DFT results

Calculations on a wurtzite-phase Al$_{0.86}$B$_{0.14}$N (0001) layer between two grounded N-terminated VN (111) contacts (rock-salt VN contacts strained to fit a film 8 cation layers thick, ordered alloy with the less common cation in zigzag chains, single polarization domain) with r2SCAN+rVV10 (remark: not checked against measurements; an electrode reconstructed; an interface reacted) yield an out-of-plane polarization in the film's middle as a share of the bulk's of 100 %. Calculations on a shorted MIM capacitor with a wurtzite Al$_{0.67}$Sc$_{0.33}$N(0001) dielectric and Pt(111) electrodes (t = 8 cation planes, chain-ordered alloy with zigzag chains of the less abundant cation, fcc Pt lattice-matched to the film by strain, abrupt single-domain model, top interface with a complete Hf layer in place of the film's outermost cations, P away from the top interface) with r2SCAN+rVV10 (remark: not checked against measurements) yield an out-of-plane polarization in the film's middle as a share of the bulk's of 96 %. With r2SCAN+rVV10, we obtain for a shorted capacitor of wurtzite Ga0.67Sc0.33N (0001) between B-ended TiB2(0001) electrodes (8 cation planes thick, ordered alloy with zigzag chains of the rarer cation, AlB2-type TiB2 strained to fit the film, single domain) (remark: not checked against measurements; the electrode is strained by up to 5.3%; an electrode reconstructed; an interface reacted) an out-of-plane polarization in the film's middle as a share of the bulk's of 103 %. Calculations on a w-AlN(0001) parallel-plate capacitor (TiC(110) plates, shorted, V = 0) (t = 8 cation layers, B1 TiC strain-matched to the film, single-domain state) with r2SCAN+rVV10 (remark: not checked against measurements; an electrode reconstructed; an interface reacted) yield an out-of-plane polarization in the film's middle as a share of the bulk's of 99 %. Calculations on a short-circuited Ru(0001)/HfO$_{2}$(111)/Ru(0001) capacitor with a polar Pca2_1 film (6 cation planes thick, hcp Ru strained to fit the film, abrupt single-domain model, polarization counted from cubic fluorite, with 1/2 F added for each outermost cation at its top interface, polarized toward the top interface) with r2SCAN+rVV10 (remark: not checked against measurements) yield an out-of-plane polarization in the film's middle as a share of the bulk's of 110 %. With r2SCAN+rVV10, we obtain for a shorted capacitor of polar (Pca21) ZrO2 (111) between Ru(0001) electrodes (6 cation planes thick, hcp Ru strained to fit the film, abrupt single-domain model, polarization counted from cubic fluorite, with 1/2 O removed and 1/2 N added for each outermost cation at its top interface, polarized toward the top interface) (remark: not checked against measurements) an out-of-plane polarization in the film's middle as a share of the bulk's of 95 %. With r2SCAN+rVV10, we obtain for a polar orthorhombic Hf$_{0.5}$Zr$_{0.5}$O$_{2}$(111) thin film (space group Pca2_1) with iridium (111) top and bottom electrodes shorted together (6 cation planes thick, ordered alloy, fcc Ir strained to fit the film, abrupt single-domain model, polarization counted from cubic fluorite, with 1/2 O removed and 1/2 N added for each outermost cation at its top interface, polarized away from the top interface) (remark: not checked against measurements) an out-of-plane polarization in the film's middle as a share of the bulk's of 106 %. With r2SCAN+rVV10, we obtain for a short-circuited W(110)/Hf$_{0.5}$Zr$_{0.5}$O$_{2}$(001)/W(110) capacitor with a polar Pca2_1 film (8 cation planes thick, ordered alloy, bcc W strained to fit the film, abrupt single-domain model, polarization counted from cubic fluorite, with Mg in place of all the outermost cations and 1 O removed for each outermost cation at its top interface, polarized toward the top interface) (remark: not checked against measurements; the film became distorted at an interface) an out-of-plane polarization in the film's middle as a share of the bulk's of 112 %.